Calculated properties

Formula, Symmetry, System, Functional, Remark, Result
germanium vacancy (V_Ge) in the vicinity of the Ge(001)-HfO2 interface, -, "0.5 Å into the Ge from interface 1, the upper (001) face of Ge against HfO2, at a site bonded to 2 Ge + 2 O", HSE06, one site in one model; this method missed its lab check, "A_iso(73Ge) of the atom with the highest spin population, q = -3 -172.7 MHz"
the gas-phase oxidative addition Rh(MeCp) + CH4 → RhH(MeCp)(CH3), -, -, PBE0-D3(BJ) on a saddle from the learned potential OrbMol-v2, not checked against measurements; DFT didn't confirm this saddle, "transition-state electronic energy relative to the separated reactants, triplet path, step 1 of 2 247.2 kJ mol⁻¹"
"In_6 on W(110)-(2×1)-O (0.5 ML, threefold hollow sites)", -, "lowest-energy isomer identified, without surface reaction", PBEsol, "the same calculation in r2SCAN+rVV10 missed its lab check; a larger cell may hold a lower, longer shape; the flat form isn't level", "−E_form per atom of the adsorbed cluster, relative to isolated adatoms (positive = stable) 0.02 eV; energy required to detach a single atom from the cluster onto the bare surface as an isolated adatom 0.10 eV; mean adsorption energy per atom relative to free atoms (positive = exothermic) 2.76 eV; splitting energy into 3-atom + 3-atom adsorbed clusters -0.36 eV"
zinc-blende Si0.5Ge0.5, No. 216, "hydrogen in an interstitial position complexed with tin substituting for germanium, an ordered alloy, charge 0, spin 1/2, about C3v symmetry, nucleus: Si with 4 Ge at 2.40 to 2.41 Å and 1 H at 2.53 Å, 5.93 Å from the atom with the most spin, mean of 3 alike", PBEsol on HSE06 geometries, this charge is never the stable one; sensitive to the k-mesh, Voronoi atomic spin population ρ 0.019 electrons